DFT results

crystal; symmetry; case; theory; remark; result
homogeneous gas-phase protolytic reaction between SiF3I and HI producing SiF2I2 and HF; -; -; PW6B95-D3(BJ)//ωB97X-D3(BJ); -; enthalpy of reaction at 298 K 72.6 kJ/mol
the reaction CH3CH(CH3)NC(CH2)NC(CH3)CH3* → CH3CH(CH3)NC(CH2)NC(CH2)CH3* + H* on Al/Cu-terminated η2-CuAl(001) (axes b < c < a); -; -; RPBE//rev-vdW-DF2; not checked against measurements; reaction energy relative to isolated adsorbed species, without coadsorbate interactions -0.32 eV
Zn at the Σ5 symmetric tilt grain boundary on the (310) plane with [001] tilt axis in fcc Ir; -; one solute atom per 0.94 nm²; r2SCAN meta-GGA; only its sign was checked against measurements; "change in Griffith work of interfacial separation per solute atom (Rice-Wang, negative if embrittling), solute kept at the site where cleavage finds it -0.42 eV; ΔW_sep (solute at its as-cleaved surface site) -0.07 J m⁻²"
ordered In0.25Al0.75As; P-43m; phosphorus substituting for indium (PIn), an ordered alloy; DD-RSH-CAM; -; "0–0 transition energy for hole capture starting from charge state 0 1.29 eV; relaxation energy E_rel (hole capture, initial charge 0) 0.17 eV; avg. phonon energy (h⁺ capture at q = 0) 33 meV; lower limit of the Huang-Rhys parameter for hole capture at q = 0 5.1; classical energy barrier for hole capture by multiphonon emission at charge 0 1.89 eV; photoluminescence peak energy for radiative recombination of a valence-band hole with the defect in charge state 0 1.13 eV"